Computed values

PET-OMat-S (machine-learned potential) run on intermetallic NiCo₂Pd (P3m1) finished: shear modulus (Hill average) = 81.14 GPa, Young's modulus (Hill average) = 212.2 GPa, elastic constant C11 = 311.1 GPa, elastic constant C12 = 142.4 GPa, elastic constant C13 = 104.2 GPa, elastic constant C33 = 333.7 GPa
SCAN run on C₂Hf₇N₂Si (Pmm2) finished: density of states within about 0.4 eV of the Fermi level = 0.454 states/eV per atom
MACE-MPA-0 (machine-learned potential) run on Ti3Ru2Ga3 (P-62m) finished: bulk modulus = 128 GPa
PBEsol run on intermetallic Zr₈NiPtGa₂ (P422) finished: elastic constant C33 = 175.5 GPa, elastic constant C44 = 29.67 GPa, Poisson's ratio (Hill average) = 0.400, longitudinal speed of sound in a polycrystal = 4.481 km/s, transverse speed of sound in a polycrystal = 1.831 km/s, elastic Debye temperature = 230.2 K